cotunnite hafnium oxide (space group Pnma, orthorhombic), biaxial ε_∥ = -1.5%, (001) plane; mTASK; computed VBM–CBM gap 4.8 eV; vs measured: unstrained HfO2 (phase not stated): band gap 5.65 eV (300 K)
Ga₂Co₃Ge (space group Cmmm, orthorhombic), spin polarisation off; PBEsol; atomic volume 12 Å³/atom
C₅H₁₃Cl₃N₂Zn (space group P2₁, monoclinic); LDA (remark: doubtful: it includes the strain energy of another functional's geometry); ΔH_f -0.5 eV/atom
S (space group P21/c), -1% biaxial strain in the (010) plane; rev-vdW-DF2; reciprocal of the direction-averaged inverse hole effective mass 1.580 m₀; energy difference ΔE with respect to the unstrained lattice 0.527 meV/atom; average in-plane stress (tensile positive) -0.187 GPa
cupric oxide (space group R3m, rhombohedral), biaxial ε_∥ = +2.4%, (0001) plane; MS1; electronic density of states near the Fermi level (within about 0.2 eV) 1.250 states/eV per atom
SnCuSb₂ (space group I4̄2d, tetragonal), biaxial ε_∥ = +0.75%, (001) plane; r2SCAN; electronic density of states near the Fermi level (within about 0.2 eV) 0.505 states/eV per atom; energy difference ΔE with respect to the unstrained lattice 0.337 meV/atom; average in-plane stress (tensile positive) 0.327 GPa
Al₂TaHf₃C₂ (space group P3̄m1, trigonal), ordering with P3̄m1 symmetry, 17% of pairs unlike; r2SCAN; mass density 10.41 g/cm³; average nearest-neighbor distance ⟨d_NN⟩ 2.407 Å; lattice constant a 3.202 Å; lattice parameter c 28.54 Å
Pb₂CdMgCs₄ (space group C2/m, monoclinic); PBEsol (remark: doubtful: the gap is so narrow that the bands may be inverted); reciprocal of the direction-averaged inverse hole effective mass 0.722 m₀
silver indium telluride (space group Amm2, orthorhombic); LDA (remark: doubtful: it includes the strain energy of another functional's geometry); total-energy difference E − E(ordered I4̄2d) 58.88 meV/atom
Co₈Ru (space group I4/mmm, tetragonal); PBEsol+DMFT; maximum long-time d-shell magnetic moment in the paramagnetic phase 0.545 μ_B; highest instantaneous on-site magnetic moment of the d electrons 1.573 μ_B; ratio of the quasiparticle effective mass to the band mass 1.897
GaHg₂AuS₄ (space group I4̄2m, tetragonal); N12-SX; computed direct band gap 0.457 eV
CaHOBr (space group P6₃mc, hexagonal); HSE12; computed direct band gap 6.183 eV; reciprocal of the direction-averaged inverse hole effective mass 1.024 m₀
SrCoAl2 (space group Cmcm); MACE-MPA-0 (machine-learned potential); G_VRH 37.06 GPa; Young's modulus (Voigt–Reuss–Hill average) 91.17 GPa; polycrystalline Poisson's ratio ν (Hill average) 0.230; longitudinal sound velocity v_l (polycrystalline) 5.130 km s⁻¹; S-wave velocity of the polycrystalline material 3.037 km s⁻¹; Debye temperature derived from elastic moduli 364.7 K
C₁₂H₁₄N₂O₂Se₄ (space group P2₁/c, monoclinic), constrained to the C₁₂H₁₄N₂O₂S₄ lattice; DSH+SOC; computed VBM–CBM gap 2.6 eV
V6Cr5Tl (space group Immm); PBEsol; atomic volume 13 Å³/atom
Al₅Cu₃Pt₂ (space group P4/mmm, tetragonal); HSE12s; electronic density of states near the Fermi level (within about 0.2 eV) 0.215 states/eV per atom